Simulation summary

transition-state theory on r2SCAN+rVV10 gives the reaction [C5H14NSi]* + HfCp2Me2 → Me* + [C5H14NSi]Hf(C5H5)2Me* (HfCp2Me2 = bis(cyclopentadienyl)dimethylhafnium) at a full inhibitor layer of (dimethylamino)trimethylsilane (bound by SiMe3(NMe2) → SiC5H14N* + ½ H2; 2.0 per nm²) on bare W(110) (1.48 nm² cell, gas at 10 Pa) (remark: not checked against measurements; from a constrained structure, not a true saddle; other bonds change too; with estimated vibrations) a decadic logarithm of the reverse reaction rate constant, k in s⁻¹, at 250 °C of -0.6.

transition-state theory on rev-vdW-DF2//r2SCAN+rVV10 gives the reaction MoO2Br2 → MoO2Br* + Br* at a full inhibitor layer of acetylacetone (enol) (bound by Hacac → C5H7O2* + ½ H2; 3.4 per nm²), less one molecule per cell, on pristine (100) surface of TiN (1.78 nm² cell, gas at 10 Pa) (remark: not checked against measurements; from a constrained structure, not a true saddle; the top may be a constrained point on the way into the layer; with estimated vibrations) a decadic logarithm of the reverse reaction rate constant, k in s⁻¹, at 400 °C of -11.4 and a decadic logarithm of the reaction probability per incident molecule at 400 °C of -1.0.

transition-state theory on rev-vdW-DF2//r2SCAN+rVV10 predicts that the reaction [CH3O3S]* + HfCp(NMe2)3 → NMe2* + [CH3O3S]Hf(C5H5)(NMe2)2* (HfCp(NMe2)3 = (cyclopentadienyl)tris(dimethylamido)hafnium) at a full inhibitor layer of methanesulfonic acid (bound by MeSO3H + OH* → CH3SO3* + H2O; 4.2 per nm²) on amorphous HfO2 with 6.7 OH per nm² (1.19 nm² cell, gas at 10 Pa) (remark: not checked against measurements; from a constrained structure, not a true saddle; in the adsorbed product the ligand only bridges to the surface; one patch of a glass that a learned potential made; other bonds change too; with estimated vibrations) has a decadic logarithm of the reverse reaction rate constant, k in s⁻¹, at 250 °C of -0.5.

transition-state theory on optB88-vdW//r2SCAN+rVV10 predicts that the reaction [C2H3O2]* + MoCl5 → Cl* + [C2H3O2]MoCl4* at a full inhibitor layer of acetic acid (bound by AcOH → C2H3O2* + ½ H2; 7.6 per nm²), less one molecule per cell, on clean (0001) surface of ruthenium (1.57 nm² cell, gas at 10 Pa) (remark: not checked against measurements; from a constrained structure, not a true saddle; the top may be a constrained point on the way into the layer; with estimated vibrations) has a decadic logarithm of the reverse reaction rate constant, k in s⁻¹, at 400 °C of 3.0.